Computed values

r2SCAN+rVV10 run on (10-10) face of AlN, otherwise bare, reaction OH* + H* → O* + H2(g) (elimination from an adsorbed fragment; the group's H leaves with the other site's H, and its O atom bonds to that site) at two bonded surface atoms (Al-OH and N-H), 1.23 nm² cell (remark: not checked against measurements) finished: reaction energy to the separated products = 4.60 eV, reaction energy with the products still adsorbed = 4.29 eV, energy required to desorb the gaseous product = 0.31 eV